{"formula": "amorphous In-Ga-Zn-O (In:Ga:Zn = 1:3:2)", "case": "O atom (bonded to 1 In, 1 Ga and 2 Zn; 2.45 Å from the defect) at an O vacancy (charge +2; the missing O was bonded to 2 In and 2 Zn; nearest metals In at 2.0 Å, In at 2.2 Å, Zn at 2.7 Å, Zn at 3.2 Å and Zn at 3.7 Å)", "xc": "r2SCAN meta-GGA", "remark": "such values missed their lab check; a learned potential made the glass; the sign means little, as η is near 1", "C_Q (e²qQ/h) of ¹⁷O [MHz]": -3.43, "EFG asymmetry parameter η": 0.91}
{"formula": "MoO(OH)I₂* → MoO₂I₂* + H* on Mo(321)", "xc": "harmonic transition-state theory on rev-vdW-DF2", "remark": "this method missed its lab check on barriers; the barrier may be far too high, as the path may not begin at the reactant's lowest pose", "base-10 logarithm of the per-site reverse rate constant in s⁻¹ at 300 °C and unit coverages": 0.3}
{"formula": "dissociative (e,2e) reaction of gas-phase MnOF₂ leading to neutral MnF₂ and the O⁺ ion", "xc": "B2GP-PLYP-D3(BJ)//ωB97X-D3(BJ)", "remark": "not checked against measurements; the double hybrid and the other functionals disagree; spin-contaminated", "thermodynamic threshold (T = 0 K) [eV]": 15.32}
{"formula": "dissociative (e,2e) reaction of gas-phase SiFBr₂ leading to neutral SiBr₂ and the F⁺ ion", "xc": "PBE0-D3(BJ)//ωB97X-D3(BJ)", "remark": "not checked against measurements", "thermodynamic threshold (T = 0 K) [eV]": 22.06}
{"formula": "3C-SiC", "case": "manganese in an interstitial position", "xc": "DD-RSH-CAM", "remark": "this charge state isn't settled", "nearest-neighbor Mn-C distance (charge state +2) [Å]": 1.96}
{"formula": "the gas-phase reaction Ti(NMe2)3(Me-amd) → Ti(NMe2)3 + Me-amd", "case": "Me-amd: N,N'-dimethylacetamidinato", "xc": "a collision-limit estimate on PBE0-D3(BJ)", "remark": "not checked against measurements", "upper limit of log10 k∞ (k∞ in s⁻¹) at 200 °C": -19.6, "upper limit of log10 k∞ (k∞ in s⁻¹) at 300 °C": -12.7, "upper limit of log10 k∞ (k∞ in s⁻¹) at 400 °C": -7.8}
{"formula": "gas-phase reaction TaCl3(OH)2 → TaCl3(OH) + OH", "xc": "CCSD(T)//PBE0-D3(BJ)", "remark": "not checked against measurements", "BDE_298 [kJ mol⁻¹]": 439.9}
{"formula": "reaction Ti(CH3CH(CH3)O)2(NH)* → Ti(CH3CH(CH3)O)2* + NH* on N/Ti-terminated TiN(100)", "xc": "optB88-vdW//rev-vdW-DF2", "remark": "the same calculation in rev-vdW-DF2 missed its lab check", "transition-state energy relative to the adsorbed reactant [eV]": 2.33}
{"formula": "amorphous Si₃N₄ with surface densities of 4.3 NH₂ and 4.3 NH per nm²", "case": "reaction MoCl5 → MoCl5* (in which the surface's Si-N bond parts), slab cell with a surface area of 1.16 nm²", "xc": "r2SCAN+rVV10", "remark": "this method missed its lab check on barriers; includes a surface proton's move; its edge-sharing tetrahedra may be unusually reactive; one patch of a glass that a learned potential made; the slab has a lower form", "reaction barrier from the adsorbed state [eV]": 1.49}
{"formula": "Ta(110) (clean surface)", "case": "reaction aniline → C6H6N* + H* (by C-H scission), surface cell area 1.23 nm², p = 10 Pa", "xc": "transition-state theory on r2SCAN+rVV10", "remark": "this method missed its lab check on sticking probabilities", "log10(net TOF / s⁻¹) at 150 °C, without competing reactions": 4.4, "log10(net TOF / s⁻¹) at 250 °C, without competing reactions": 4.4, "log10(net TOF / s⁻¹) at 350 °C, without competing reactions": 4.3, "log10(net TOF / s⁻¹) at 450 °C, without competing reactions": 4.3}
{"formula": "the gas-phase addition MoO2I2 + N2H4 → MoO(NH2NH)(OH)I2", "xc": "CCSD(T)//ωB97X-D3(BJ)", "remark": "not checked against measurements", "molar reaction enthalpy ΔrH at T = 298 K [kJ mol⁻¹]": -40.7}
{"formula": "Ru(0001) (clean surface)", "case": "reaction C5H9O2* → C5H9O* + O* at a full inhibitor layer of pivalic acid (bound by tBuCOOH → C5H9O2* + ½ H2; 3.8 per nm²), slab cell with a surface area of 1.57 nm²", "xc": "transition-state theory on rev-vdW-DF2//r2SCAN+rVV10", "remark": "r2SCAN+rVV10 missed its lab check on layers' densities and losses", "250 °C rate constant in the forward direction, as log10(k/s⁻¹)": 5.2}
{"formula": "aqueous conversion of [SnF(OH)(H2O)2] (seesaw, singlet) to [SnF(OH)(H2O)] (trigonal pyramidal, singlet)", "case": "H₂O(l) used to balance the equation", "xc": "ωB97M-V/SMD//B3LYP-D4 with no outer waters", "remark": "not checked against measurements", "standard Gibbs free energy change at 25 °C [kJ mol⁻¹]": -7.0}
{"formula": "amorphous In-Zn oxide (In:Zn = 1:5)", "case": "O atom (bonded to 3 Zn; 3.88 Å from the defect) at an O vacancy (charge +2; the missing O was bonded to 4 Zn; nearest metals Zn at 1.9 Å, Zn at 2.3 Å, Zn at 2.3 Å, Zn at 2.6 Å and Zn at 3.1 Å)", "xc": "r2SCAN meta-GGA", "remark": "such values missed their lab check; a learned potential made the glass", "C_Q (e²qQ/h) of ¹⁷O [MHz]": 3.81, "EFG asymmetry parameter η": 0.42}
{"formula": "Al(CH₃)₃Cl* dissociation to Al(CH₃)₃* + Cl* on the IrAl(110) surface exposing both Al and Ir", "xc": "RPBE//rev-vdW-DF2", "remark": "further bonds break past the saddle", "transition-state energy relative to the adsorbed reactant [eV]": 0.18}
{"formula": "free pair of neutral titanium and rhodium atoms", "case": "lowest state found, referenced to the free atoms", "xc": "scalar-relativistic PBE0", "remark": "not checked against measurements", "interaction energy at a separation of 0.25 Å [eV]": 10171.9, "interaction energy at a separation of 0.3 Å [eV]": 6733.2, "interaction energy at a separation of 0.35 Å [eV]": 4506.3, "interaction energy at a separation of 0.4 Å [eV]": 3144.9, "interaction energy at a separation of 0.45 Å [eV]": 2262.6, "interaction energy at a separation of 0.5 Å [eV]": 1665.3}
{"formula": "individual Mo adatom on Rh(111) in the presence of 0.25 ML of coadsorbed Cl", "xc": "RPBE", "remark": "the same calculation in r2SCAN+rVV10 missed its lab check on metal adatoms; the adatom is metastable, as it's lower once it enters or rearranges the surface; the added element's arrangement is assumed", "adatom binding energy relative to the free atom (negative = bound) [eV]": -3.507}
{"formula": "α-Al₂O₃", "sg": "R3̄c, No. 167", "case": "hydrogen in an interstitial position adjacent to a zinc-on-aluminum substitution, charge 0, atom: Zn with 6 O at 1.85 to 2.40 Å, part of the defect", "xc": "r2SCAN meta-GGA", "QTAIM atomic charge of Zn in the ground state [e]": 1.33}
{"formula": "single water molecule incorporated molecularly or as two hydroxyl groups in amorphous InGaZnO₄ with a low density of 4.75 g cm⁻³", "case": "at a site beside a void where it rests at charge 0 as two hydroxyls, with O bonded to Ga at 1.89 Å, Ga at 2.19 Å, and O bonded to Zn at 1.88 Å, In at 2.20 Å, Fermi level at the conduction band minimum, against water vapour", "xc": "HSE06 (relaxed in HSE06)", "remark": "a learned potential made the glass; not checked against measurements, and a related check on crystals missed; without dispersion; one site in one model; includes a lasting rearrangement of the glass", "E_f (q = 0) [eV]": -1.30}
{"formula": "Os", "sg": "P6₃/mmc, No. 194", "case": "freestanding 0.22-nm-thick (0001)-oriented thin film, conduction along [112̄0] at 300 K, thickness of 1 atomic plane", "xc": "RPBE on rescaled r2SCAN geometries", "remark": "not checked against measurements; the relaxation wasn't fully converged; functionals differ widely on its moments", "ballistic electrical conductance per unit transverse length [G₀/nm]": 10.6, "Sharvin conductance per unit area [×10¹⁵ S/m²]": 3.79, "conductance per unit cross section relative to bulk in the ballistic limit": 3.24, "ratio of electrical conductivity to that of the bulk for a common constant relaxation time": 3.62, "majority-spin ballistic conductance fraction G_maj/(G_maj + G_min) [%]": 46}
{"formula": "AlCl₃ on clean TiC(100)", "case": "associative (non-dissociative) adsorption at 0.82 nm⁻²", "xc": "r2SCAN+rVV10", "total Bader charge summed over the adsorbate atoms, net of nuclear charge [e]": -0.03, "ΔΦ [eV]": 0.64}
{"formula": "wurtzite-type AlN containing Si at 6.25% of cation sites and charge-balancing cation vacancies at 2.08% of cation sites", "case": "(0001)-oriented film at +1% biaxial strain, single Al₄₄Si₃N₄₈ special quasirandom structure", "xc": "r2SCAN meta-GGA", "remark": "not checked against measurements", "longitudinal sound velocity v33^D [km/s]": 10.85}
{"formula": "Co substituting for one Al atom at a depth of 2.4 Å in Al(111)", "xc": "r2SCAN+rVV10 on rescaled rev-vdW-DF2 geometries", "remark": "the same calculation in rev-vdW-DF2 missed its lab check on pure metals; a lower magnetic state may have been missed", "E_sub (Co replacing Al, vs. solid Al and FM solid Co) [eV]": -0.24}
{"formula": "ZnSe", "sg": "F-43m", "case": "slip by 1/6[11-2] on (111), in the glide set, beside an intrinsic fault, as in twinning", "xc": "r2SCAN meta-GGA", "remark": "not checked against measurements", "unstable stacking fault energy γ_usf relative to the perfect crystal, relaxed only along the fault normal [mJ/m²]": 724, "position of the unstable stacking fault as a fraction of the slip vector (normal relaxation only)": 0.5, "maximum restoring stress, relaxation along the plane normal only [GPa]": 10.22, "generalised planar fault energy at full slip, measured from the fault-free crystal, with relaxation restricted to the normal direction [mJ/m²]": 18.2}